First-principles data

monoclinic B4Ti3 (space group C2/m), C_B center (3-fold site), 1 out of 20
functional: DFT-HSE06
density of states within about 0.4 eV of the Fermi level: 0.236 states/eV per atom

cubic HfK2O6Ta (space group Fm-3m), Cs_K center, 1 out of 8
functional: TM
density of states within about 0.4 eV of the Fermi level: 0.514 states/eV per atom